Simulation summary

At the r2SCAN level, a Sc_{Hf} center in tetragonal HfSiO4 in I4_1/amd (ground-state structure at each charge state q) (remark: not checked against measurements) shows a lowest diagonal component of the elastic dipole tensor in its principal axes, for charge state -1 and a Fermi level at the valence band edge (positive if it swells the crystal) of 1.7 eV, an intermediate principal value of the elastic dipole tensor (positive = expansive) for charge state -1, Fermi level at the VBM of 1.7 eV and a maximum eigenvalue of the elastic dipole tensor Pij for q = -1 and EF = E_VBM (positive = expansive) of 3.2 eV.

At the r2SCAN-D4//ωB97X-D3(BJ) level, the gas-phase dissociative ionization e⁻ + TiH(iPr)3 → TiH(iPr)2⁺ + iPr + 2 e⁻ (remark: not checked against measurements) shows an Eth (thermochemical, 0 K) of 7.70 eV.

According to LAK on r2SCAN geometries, an H atom (neighbours Zn at 1.61 Å (which has 3 O), Zn at 1.66 Å (3 O); nearest O at 2.54 and 2.55 Å) at an O vacancy holding one H (charge 0; as H on metal; the missing O was bonded to 2 In and 2 Zn; nearest metals Zn at 1.8 Å, Zn at 2.1 Å, In at 2.5 Å, In at 2.8 Å and In at 3.1 Å) in amorphous In-Zn-O with In:Zn = 2:1 (remark: a learned potential made the glass; it may ionize in a larger cell; this form is never the stable one in HSE06) has a s contribution to the local spin moment in the PAW sphere of 0.009 electrons.

According to r2SCAN, a Si dangling bond (backed by two Si and one Ge, a centre of the Pb family) with added S near the interface of SiO2 on Si0.75Ge0.25(001) coherently strained to Si (0.9 angstroms inside the Si0.75Ge0.25 from interface 1) (remark: one site in one model; the site was built around H, so may be tight; a lower structure may be missing; not checked against measurements) has an energy gain on capture of a free S atom (positive if bound) without change of the charge state 0 of 3.55 eV, an energy gain on capture of a free S atom (positive if bound) without change of the charge state -1 of 3.96 eV, an Eb vs. free S atom (EF = EV of Si0.75Ge0.25, positive when bound) of 3.62 eV, a BE w.r.t. free S atom (positive = bound, midgap EF in Si0.75Ge0.25) of 3.91 eV and a binding energy relative to an isolated S atom with the Fermi level at the conduction band minimum of Si0.75Ge0.25 (positive = bound) of 3.96 eV.

According to r2SCAN with a full core hole, an O atom (neighbours Ga at 1.82 Å (which has 4 O), Ga at 1.91 Å (4 O), Ga at 2.06 Å (6 O); 2.67 Å from the defect) at an O vacancy (charge 0; the missing O was bonded to 3 Ga; nearest metals Ga at 1.6 Å, Ga at 1.6 Å, Ga at 2.3 Å, Ga at 3.3 Å and Ga at 3.7 Å) in amorphous Ga-Zn-O with Ga:Zn = 5:1 (broadened by 1 eV, energy scale aligned to the experimental peak of ZnO) (remark: such values missed their lab check; a learned potential made the glass) has an O K-edge onset energy (σ = 0.25 Mb) of 532.35 eV, a centre of gravity of the oxygen K-edge X-ray absorption spectrum over 528–548 eV of 538.61 eV, a 1st peak energy in O K-XANES (of 2 peaks) of 536.1 eV and a hν at the 2nd of 2 O K-edge absorption maxima of 541.5 eV.

According to r2SCAN on HSE06 geometries, a nearest-neighbor W_{Hf}–V_{O} pair in ordered Hf0.5Zr0.5O2 in Pc (polar orthorhombic phase, Hf and Zr in alternate (001) planes, charge +1, spin 1/2, on the O site with 2 Hf and 2 Zr at a mean 2.19 Å, about C1 symmetry, nucleus: Zr with 6 O at 2.06 to 2.23 Å, 3.41 Å from the atom with the most spin) has a Voronoi atomic spin population ρ of -0.018 electrons.

According to HSE06//r2SCAN+rVV10, the removal of one surface atom as SiH4(g) on (100) surface of Si0.5Ge0.5, reconstructed p(2×2) with buckled dimers and initially bare, after adsorbing 3.3 H per square nanometre (1.23 nm² supercell) (remark: not checked against measurements; an upper bound; one random arrangement of the alloy) has an energy cost of removal at the easiest site found, with any ligands abstracted from the surface of 4.59 eV.

At the r2SCAN+rVV10 level, single-layer α-In2Se3-structured Ga2Se2Te with atomic planes Se/Ga/Se/Ga/Te from the bottom up (reversed form (fourfold metal above) on the polar form's lattice, polar form being the one with its fourfold metal below) (remark: not checked against measurements) shows a calculated bandgap energy of 1.55 eV.

According to PBEsol ΔSCF on r2SCAN+rVV10 geometries, a C atom (in C9H21O3Ti; bonded to H, O and 2 C; one of 3 alike) of the adsorbed product of the step Ti(OiPr)4 → Ti(OiPr)3* + OiPr* on clean (100) surface of TiN (adsorbed at a surface density of 0.86 × 10¹⁴ per cm²) (remark: its lab check passed, but had no case like this; not fully relaxed in its magnetic state; the product may have lower forms; the hole is probably overscreened in this small cell) has a BE(C 1s) relative to the Fermi edge with single-line experimental calibration of 287.66 eV.

At the r2SCAN on HSE06 geometries level, a nearest-neighbor Hf_{Si}–Zr_{Si} pair in quartz (SiO2) in P3_221 (-1 charge state, S = 1/2, symmetry close to C1) (remark: a lower, rearranged state exists) shows a total hafnium spin population of 0.22 electrons, a total oxygen spin population of 0.33 electrons, a total silicon spin population of 0.01 electrons and a total zirconium spin population of 0.44 electrons.

At the LAK on r2SCAN geometries level, an O atom (bonded to 2 In and 1 Ga; 3.63 Å from the defect) at interstitial H (charge -1; as a hydroxyl; nearest metals Ga at 2.3 Å, Zn at 2.5 Å, Ga at 2.5 Å, Ga at 2.8 Å and Zn at 3.0 Å) in amorphous In-Ga-Zn oxide (In:Ga:Zn = 1:1:2) (remark: such values missed their lab check; a learned potential made the glass; metals trap two of the electrons, and in HSE06 such forms are almost never as stable as charge +1; includes a lasting rearrangement of the glass) shows a C_Q (e²qQ/h) of ¹⁷O of 5.15 MHz.

According to r2SCAN, an extra W atom in amorphous HfO2 (charge +5, mean over cells) (remark: a learned potential made the glass; a saddle is unconfirmed) has a Q_Bader(W) at the saddle point of the migration path of 2.64 e, a N↑ − N↓ at the saddle point of migration of 1 Bohr magnetons, a distance between W and the closest neighboring atom in the activated state of migration of 1.81 Å and a deformation energy of the glass at the diffusion transition state of 16.70 eV.